Calculations on a Ga atom (bonded to 5 O; 3.74 Å from the defect) at an O vacancy (charge 0; the missing O was bonded to 2 In, 1 Ga and 1 Zn; nearest metals In at 2.0 Å, In at 2.1 Å, Ga at 2.4 Å, Zn at 2.4 Å and In at 3.2 Å) in amorphous InGaZnO4 with HSE06 on r2SCAN geometries (remark: such values missed their lab check; a learned potential made the glass) yield a quadrupole coupling C_Q of ⁷¹Ga of 11.1 MHz.

With HSE06 on r2SCAN geometries, we obtain for a Ga atom (bonded to 5 O; 3.93 Å from the defect) at an O vacancy holding one H (charge -1; as H on metal; the missing O was bonded to 4 Ga; nearest metals Ga at 1.9 Å, Ga at 2.1 Å, Ga at 2.2 Å, Ga at 2.3 Å and Ga at 3.2 Å) in amorphous Ga2O3 (remark: such values missed their lab check; a learned potential made the glass; metals trap two of the electrons, and in HSE06 such forms are almost never as stable as charge +1) a quadrupole coupling C_Q of ⁷¹Ga of 18.0 MHz.